{"compound": "reduced-density amorphous InGaZnO4 (ρ = 4.75 g cm⁻³)", "system": "O atom (bonded to 1 In, 1 Ga and 1 Zn; 2.85 Å from the defect) at an O vacancy holding one H (charge -1; as H on metal; the missing O was bonded to 1 In, 1 Ga and 1 Zn; nearest metals In at 1.7 Å, Zn at 1.8 Å, Ga at 2.3 Å, In at 3.7 Å and In at 4.2 Å)", "method": "DFT-r2SCAN", "remark": "not checked against measurements; a learned potential made the glass; metals trap two of the electrons, and in HSE06 such forms are almost never as stable as charge +1; without the cell's charged background, about 0.2 eV higher per unit of positive charge; with the core hole its sign may differ", "ΔEB(O 1s, initial state) with respect to the pristine-film O average [eV]": -0.34, "initial-state oxygen 1s core-electron binding energy minus that of the same atom without the defect [eV]": 0.15}
{"compound": "indium zinc oxide (amorphous, 1 In per 3 Zn)", "system": "O atom (bonded to 2 In and 2 Zn; 3.14 Å from the defect) at an O vacancy holding one H (charge -1; as H on metal; the missing O was bonded to 1 In and 3 Zn; nearest metals Zn at 1.9 Å, Zn at 2.0 Å, Zn at 2.1 Å, In at 2.1 Å and Zn at 3.0 Å)", "method": "DFT-r2SCAN", "remark": "not checked against measurements; a learned potential made the glass; it may ionize in a larger cell; metals trap two of the electrons, and in HSE06 such forms are almost never as stable as charge +1; without the cell's charged background, about 0.2 eV higher per unit of positive charge; with the core hole its sign may differ", "ΔEB(O 1s, initial state) with respect to the pristine-film O average [eV]": -0.06, "initial-state oxygen 1s core-electron binding energy minus that of the same atom without the defect [eV]": -0.24}
{"compound": "am-Ga2O3", "system": "O atom (bonded to 3 Ga; 2.78 Å from the defect) at an O vacancy holding one H (charge +1; as H on metal; the missing O was bonded to 3 Ga; nearest metals Ga at 1.7 Å, Ga at 2.5 Å, Ga at 2.6 Å, Ga at 3.6 Å and Ga at 3.6 Å)", "method": "DFT-r2SCAN", "remark": "not checked against measurements; a learned potential made the glass; includes a lasting rearrangement of the glass; without the cell's charged background, about 0.2 eV higher per unit of positive charge; with the core hole its sign may differ", "ΔEB(O 1s, initial state) with respect to the pristine-film O average [eV]": 0.20, "initial-state oxygen 1s core-electron binding energy minus that of the same atom without the defect [eV]": 0.17}
{"compound": "indium zinc oxide (amorphous, 1 In per 2 Zn)", "system": "O atom (bonded to 2 In and 2 Zn; 2.44 Å from the defect) at interstitial H (charge -1; as H on metal; nearest metals Zn at 1.5 Å, In at 2.2 Å, Zn at 2.5 Å, In at 2.6 Å and Zn at 2.8 Å)", "method": "DFT-r2SCAN", "remark": "not checked against measurements; a learned potential made the glass; usually not the lowest form at this charge; includes a lasting rearrangement of the glass; without the cell's charged background, about 0.2 eV higher per unit of positive charge; with the core hole its sign may differ", "ΔEB(O 1s, initial state) with respect to the pristine-film O average [eV]": -0.17, "initial-state oxygen 1s core-electron binding energy minus that of the same atom without the defect [eV]": 0.10}